{"formula": "substitutional Cl on Si sites at the Σ11 (113)[1-10] STGB in fluorite CoSi2", "case": "solute coverage of 1.07 nm⁻²", "xc": "DFT (r2SCAN)", "remark": "not checked against measurements", "lowest segregation energy relative to the same kind of site in bulk CoSi2 (negative if bound) [eV]": -1.25}